Calculated properties

Within optB88-vdW//rev-vdW-DF2, surface decomposition of CH<sub>3</sub>OH* to CH<sub>3</sub>O* + H* on the Si termination of NiSi<sub>2</sub>(111) (remark: the same calculation in rev-vdW-DF2 missed its lab check) is found to have an E<sub>TS</sub> − E<sub>IS</sub>, with the adsorbed reactant as initial state of 0.41 eV and an E<sub>TS</sub> relative to the gas-phase reactant of -0.08 eV.
Within rev-vdW-DF2, IrCl3 on Ir(111) is found to have an adsorption zero-point energy difference, adsorbed minus free state of 0.04 eV, a Bader charge on the adsorbate (net) of -0.41 e, a work function change upon adsorption at one adsorbate per 1.03 nm² of 0.32 eV and a harmonic ν<sub>max</sub> of the adsorbate of 347 1/cm.
The reaction O-H* + Hf(MeCp)2Me2 → O-Hf(MeCp)2Me* + CH4 (Hf(MeCp)2Me2 = dimethylbis(methylcyclopentadienyl)hafnium) at a full inhibitor layer of (dimethylamino)trimethylsilane (bound by SiMe3(NMe2) + H* → SiC3H9* + C2H7N; 2.5 per nm²), less one molecule per cell, on amorphous HfO<sub>2</sub> with 6.7×10¹⁴ OH/cm² (in-plane cell area 1.19 nm², pressure of the gas 10 Pa) was studied in transition-state theory on ωB97M-V//r²SCAN+rVV10 (remark: not checked against measurements; one patch of a glass that a learned potential made; with estimated vibrations), where its Arrhenius activation energy at 250 °C, relative to the adsorbed state equals 1.41 eV, its log10[k(250 °C)/s⁻¹] for the adsorbed precursor state reacting equals -2.0 and its log10 of the reaction probability at 250 °C equals -9.5.
AlH<sub>3</sub>(N(CH<sub>3</sub>)<sub>3</sub>) on Al<sub>3</sub>Ta(110), Al termination was studied in optB88-vdW//rev-vdW-DF2 (remark: the same calculation in rev-vdW-DF2 missed its lab check on binding energies), where its harmonic Gibbs free energy of adsorption at 10 Pa and 200 °C equals -0.18 eV, its harmonic Gibbs free energy of adsorption at 10 Pa and 300 °C equals 0.10 eV and its harmonic Gibbs free energy of adsorption at 10 Pa and 400 °C equals 0.37 eV.
The ligand transfer F* + Hhfac → hfac* + HF, which hands hfac to a top Zr atom (originally bonded to 6 F) on β-ZrF<sub>4</sub> (100) surface (in-plane supercell area: 1.54 nm2) was studied in r²SCAN+rVV10, where its zero-point energy contribution to the activation energy from the adsorbed state equals -0.09 eV, its ZPE correction to E<sub>TS</sub> (referenced to separated reactants) equals -0.07 eV, its zero-point energy contribution to the adsorption energy prior to reaction equals 0.02 eV and its ZPE correction to the reaction energy (separated reactants → separated products) equals -0.09 eV.
Within HSE06 (partly with r²SCAN force constants) + T-matrix and Boltzmann transport, Fe at a substitutional site in cubic diamond (C) (charge-neutral) (remark: the same calculation in r2SCAN missed its lab check; rough, as it's largely extrapolated to long waves; from a small supercell, whose images affect the defect strongly) is found to have a lattice thermal conductivity (LTC) with 1 × 10^21 defects/cm^3 at room temperature of 221 W/(m K).
Ce-alloyed polar Pca2₁ ZrO<sub>2</sub> with Ce on 6.25% of cation sites (ε<sub>xx</sub> = ε<sub>yy</sub> = +2% referred to the polar phase's (111) plane, this phase's own lowest-energy orientation, one SQS realization, Zr<sub>30</sub>Ce<sub>2</sub>O<sub>64</sub>) was studied in DFT (LDA) (remark: not checked against measurements), where its shortest edge length of the pseudo-cubic unit cell equals 5.088 Å, its intermediate-length cell edge in the pseudocubic setting equals 5.092 Å and its maximum pseudocubic lattice parameter equals 5.271 Å.
The band of the symmetric Si-Cl stretch of Cl bonded to Si (mixed with the motion of the slab's own bonds; skeletal bend at Si bonded to three Cl and O; one mode per cell) at the reacting site after the step O-H* + SiCl4 → O-SiCl3* + HCl on a-SiO<sub>2</sub> surface at a coverage of 4.1 OH/nm² (slab model with a cell area of 1.5 nm²) was studied in DFT-PBEsol (remark: not checked against measurements; one small patch, and a learned potential made the glass; the product may have lower forms; less sure, as it couples to atoms that were held), where its out-of-plane IR intensity per cell equals 32 km/mol.
The reaction O-H* + O-Hf(NMe2)3* → (O)2Hf(NMe2)2* + HNMe2 (later ligand exchange; following O-H* + Hf(NMe2)4 → O-Hf(NMe2)3* + HNMe2; the grafted Hf is bonded to one O and two OH of the surface) on hydroxylated hexagonal La<sub>2</sub>O<sub>3</sub>(0001) surface with 10.0 OH/nm² (1.20 nm² simulation cell) was studied in r²SCAN+rVV10, where its Bader net atomic charge on the reacting O atom, transition state equals -1.36 e, its Bader net atomic charge on the reacting H atom, transition state equals 0.55 e, its Bader net atomic charge on the reacting Hf atom, transition state equals 2.60 e and its Bader net atomic charge on the reacting N atom, transition state equals -1.23 e.
A Cl atom (bonded to Si; one of 2 alike) of intact adsorbed SiHCl3 on amorphous Al2O3 with 7.2 OH per nm² (coverage 0.90 per nm²) was studied in r²SCAN ΔSCF on r²SCAN+rVV10 geometries (remark: not checked against measurements; one small patch, and a learned potential made the glass; the surface is metastable, as it has a lower form; at best metastable, as a reacted form is lower; a bond of the surface opens), where its Cl 2p3/2 XPS chemical shift referenced to the Cl atom bonded to Si in the free SiHCl<sub>3</sub> molecule equals -1.76 eV, its Cl 2p3/2 XPS shift due to initial-state effects, relative to Si-bound Cl in SiHCl<sub>3</sub> vapor equals -0.85 eV and its final-state contribution to the Cl 2p3/2 core-level shift relative to Cl bonded to Si in gas-phase SiHCl<sub>3</sub> equals -0.91 eV.
the isolated neutral Al–Ni diatomic system (energies in the center-of-mass system, collision at zero impact parameter, lowest state found) was studied in scalar-relativistic Hartree-Fock (remark: not checked against measurements), where its distance of closest approach at 3 eV equals 1.829 Å, its distance of closest approach at 10 eV equals 1.442 Å, its distance of closest approach at 30 eV equals 1.147 Å, its distance of closest approach at 100 eV equals 0.881 Å, its distance of closest approach at 300 eV equals 0.665 Å and its distance of closest approach at 1000 eV equals 0.4476 Å.
The Zr_Cu + N_i defect complex in cubic Cu (space group Fm-3m, cubic) (supercell of 108 sites, pair distance 1.99 Å, 4 shared host neighbours, N with 5 neighbouring Cu) was studied in DFT-r2SCAN (remark: not checked against measurements), where its pair binding energy (positive when binding is favorable) equals 1.145 eV.